DFT results

With HSE06 on r2SCAN geometries, we obtain for an O atom (bonded to 1 In, 1 Ga and 1 Zn at 1.87 to 2.11 Å) in low-density a-InGaZnO4 model with ρ = 5.24 g·cm⁻³ (non-defective cell, melt-quench realization 4) (remark: such values missed their lab check; a learned potential made the glass) a ¹⁷O quadrupolar coupling constant C_Q of 4.56 MHz.